{"compound": "BiSb", "space_group": "R-3m", "method": "r2SCAN+rVV10, for the best-conducting or the mean polarisation", "energy of the lowest plasmon for the best-conducting or the mean polarisation [eV]": 14.67}